Simulation summary

Compound & Space group & Case & Method & Remark & Result \\
\hline
rhombohedral RbCuF6 & R-3m & - & PBEsol & - & orientationally averaged effective hole mass (harmonic average) 4.206 m0; VRH shear modulus G 3.90 GPa; modulus of elasticity (Hill average) 10.85 GPa; C11 27.17 GPa; C12 13.32 GPa \\
monoclinic C6H9N3S2 & P2_1 & P = 0.5 GPa & rVV10 & - & orientationally averaged effective hole mass (harmonic average) 4.547 m0 \\
tetragonal Nb9AsO25 & P4/n & ε_[110] = -3%, uniaxial & PBEsol & - & orientationally averaged effective hole mass (harmonic average) 4.200 m0; E(ε) − E(0) 8.130 meV/atom; σ_uniaxial (tensile > 0) -6.320 GPa \\
tetragonal TlRbLi2Te2 & P4mm & - & PBEsol & - & orientationally averaged effective hole mass (harmonic average) 0.437 m0; VRH shear modulus G 5.29 GPa; modulus of elasticity (Hill average) 14.19 GPa; C11 35.16 GPa; C12 3.67 GPa \\
AsCl5 & C2/m & at 1.5 GPa & rev-vdW-DF2 & doubtful & orientationally averaged effective hole mass (harmonic average) 1.466 m0 \\
C8H16N2O8S2 & P-1 & -1.5% uniaxial strain along [001] & rVV10 & doubtful: the cell isn't fully relaxed & orientationally averaged effective hole mass (harmonic average) 7.945 m0; E(ε) − E(0) 0.114 meV/atom; σ_uniaxial (tensile > 0) -0.215 GPa \\
orthorhombic Ga4AlP2As3 & Imm2 & - & PBEsol & - & orientationally averaged effective hole mass (harmonic average) 0.168 m0; VRH shear modulus G 45.67 GPa; modulus of elasticity (Hill average) 114.1 GPa; polycrystalline Poisson's ratio ν (Hill average) 0.249; hardness (Vickers, empirical estimate) 6.897 GPa \\
triclinic C16H48Ge4Al2P2 & P-1 & - & BLYP+D3(BJ) & doubtful & orientationally averaged effective hole mass (harmonic average) 3.785 m0 \\